DFT results

Task: estimate the PBEsol result for Hf2ZrGeO8 [R3m].
Answer: computed minimum direct band gap 2.304 eV

Q: What does HSE06 give for TiSi3C4 [P-4m2] (+2.4% axial strain in the [001] direction)?
A: The computed minimum direct band gap is 2.201 eV.

Q: What does WC give for lanthanum yttrium oxide (La5YO9) [Cm] (ε_biax = -3.6% in the (010) plane)?
A: The computed minimum direct band gap is 3.880 eV.

Task: estimate the r²SCAN result for a two-dimensional structure of GeSSe (constrained to the PtSSe lattice).
Answer: computed minimum direct band gap 1.012 eV

Q: What does revPBE+D3 give for rubidium lutetium selenide (RbLuSe2) [R-3m]?
A: The computed minimum direct band gap is 2.781 eV.

Q: What does GFN1-xTB (tight binding) give for Si2CN4 [Aea2] (ε_biax = +2.4% in the (001) plane)?
A: The computed minimum direct band gap is 3.843 eV.

Q: What does HSE06 give for layered hexagonal ScN?
A: The computed minimum direct band gap is 2.337 eV.
As measured, ScN (rock-salt, Fm-3m) has a smallest direct gap of 2.1 eV.

Task: estimate the HSEsol result for TiSiC2 [P3m1].
Answer: computed minimum direct band gap 1.583 eV

Q: What does PBEsol give for ordered Sn0.75Ge0.25O2 [C2/m] (ε_biax = +1.5% in the (001) plane)?
A: The computed minimum direct band gap is 0.701 eV.

Q: What does HSE06@PBE give for Li2BiNbO6 [R-3]?
A: The computed minimum direct band gap is 3.477 eV.

Q: What does r2SCANh give for Ge4ScBi3Te10 [Pm] (+0.75% biaxial strain in the (001) plane) (remark: doubtful: the step to a band edge, which was taken from another method's bands, may not hold here)?
A: The computed minimum direct band gap is 1.100 eV.

Task: estimate the B3LYP result for potassium platinum bromide (K2PtBr4) [P4/mmm].
Answer: computed minimum direct band gap 3.174 eV